Calculated properties

## P21/c monoclinic phase of HfO2 with Si dopants occupying 6.25% of cation sites, in-plane lattice fixed to the polar phase's (001) plane at 0% biaxial strain, most stable orientation of this phase, one Hf30Si2O64 special quasirandom structure
r2SCAN+rVV10 results
⟨Z*⟩ of Si: 4.12 e
⟨Z*⟩ of Hf: 5.13 e
⟨Z*⟩ of O: -2.53 e

## monoclinic (P21/c) HfO2 with Si on 12.5% of cation sites, the dopants filling adjacent cation planes in turn, normal to the polar phase's b axis, no applied stress or strain, modeled with a Hf28Si4O64 cell
r2SCAN+rVV10 results
remark: the monoclinic phase is strongly distorted
⟨Z*⟩ of Si: 4.19 e
⟨Z*⟩ of Hf: 5.09 e
⟨Z*⟩ of O: -2.49 e

## silicon-doped tetragonal-phase ZrO2 (P42/nmc), doping level 9.38% of cation sites, cell and ions relaxed to zero stress, single Zr29Si3O64 SQS cell
r2SCAN+rVV10 results
remark: the tetragonal cell is distorted, and is tetragonal only on average; the cell is held, and may deform if free
⟨Z*⟩ of Si: 3.93 e
⟨Z*⟩ of Zr: 5.38 e
⟨Z*⟩ of O: -2.62 e

## P21/c monoclinic phase of Hf0.5Zr0.5O2 with Si dopants occupying 18.8% of cation sites, cell and ions relaxed to zero stress, single Hf13Zr13Si6O64 SQS cell
r2SCAN+rVV10 results
remark: the monoclinic phase is strongly distorted
⟨Z*⟩ of Si: 4.07 e
⟨Z*⟩ of Hf: 5.12 e
⟨Z*⟩ of Zr: 5.18 e
⟨Z*⟩ of O: -2.47 e

## Si-doped t-HfO2 (P42/nmc) with 6.25% cation substitution and 3.12% of O sites vacant, the vacancies left uncompensated, cell and ions relaxed to zero stress, single Hf30Si2O62 SQS cell
r2SCAN+rVV10 results
remark: the tetragonal cell is distorted, and is tetragonal only on average; the cell is held, and may deform if free
⟨Z*⟩ of Si: 3.92 e
⟨Z*⟩ of Hf: 5.12 e
⟨Z*⟩ of O: -2.60 e

## (Mg, Si)-codoped w-Al0.75Sc0.25N with Mg on 2.08% and Si on 2.08% of cation sites, cell and ions relaxed to zero stress, single Al34Sc12SiMgN48 SQS cell
r2SCAN+rVV10 results
(Z*11 + Z*22)/2 of Si, mean, with axis 3 along c: 3.22 e
mean transverse (Born) effective charge Z*T of Si for displacement and polarization along c: 3.38 e
(Z*11 + Z*22)/2 of N, mean, with axis 3 along c: -2.70 e
mean transverse (Born) effective charge Z*T of N for displacement and polarization along c: -2.86 e

## polar orthorhombic ZrO2 with Si substituting for 6.25% of the cations, (111) film, 0% epitaxial strain, one Zr30Si2O64 SQS supercell
r2SCAN+rVV10 results
⟨Z*⟩ of Si: 4.16 e
⟨Z*⟩ of Zr: 5.34 e
⟨Z*⟩ of O: -2.63 e

## polar orthorhombic Hf0.5Zr0.5O2 with Si substituting for 3.12% of the cations, cell and ions relaxed to zero stress, single Zr16Hf15SiO64 SQS cell
r2SCAN+rVV10 results
⟨Z*⟩ of Si: 4.10 e
⟨Z*⟩ of Hf: 5.24 e
⟨Z*⟩ of Zr: 5.32 e
⟨Z*⟩ of O: -2.62 e

## silicon-doped tetragonal-phase Hf0.5Zr0.5O2 (P42/nmc), doping level 6.25% of cation sites, in-plane lattice fixed to the polar phase's (111) plane at 0% biaxial strain, most stable orientation of this phase, one Hf15Zr15Si2O64 special quasirandom structure
r2SCAN+rVV10 results
remark: the tetragonal cell is distorted, and is tetragonal only on average
⟨Z*⟩ of Si: 3.89 e
⟨Z*⟩ of Hf: 5.23 e
⟨Z*⟩ of Zr: 5.33 e
⟨Z*⟩ of O: -2.60 e

## tetragonal HfO2:Si,Sn (P42/nmc, 3.12% Si and 3.12% Sn relative to all cations), cell and ions relaxed to zero stress, single Hf30SiSnO64 SQS cell
r2SCAN+rVV10 results
remark: the tetragonal cell is distorted, and is tetragonal only on average
⟨Z*⟩ of Si: 3.83 e
⟨Z*⟩ of Hf: 5.21 e
⟨Z*⟩ of Sn: 4.34 e
⟨Z*⟩ of O: -2.57 e

## Si:ZrO2, monoclinic P21/c, with Si on 3.12% of cation sites and uncompensated V_O on 3.12% of O sites, cell and ions relaxed to zero stress, single Zr31SiO62 SQS cell
r2SCAN+rVV10 results
⟨Z*⟩ of Si: 3.36 e
⟨Z*⟩ of Zr: 5.26 e
⟨Z*⟩ of O: -2.68 e

## monoclinic (P21/c) HfO2 with Si on 6.25% of the cation sites, stress-free, one quasi-random Hf30Si2O64 cell
r2SCAN+rVV10 results
⟨Z*⟩ of Si: 4.08 e
⟨Z*⟩ of Hf: 5.11 e
⟨Z*⟩ of O: -2.52 e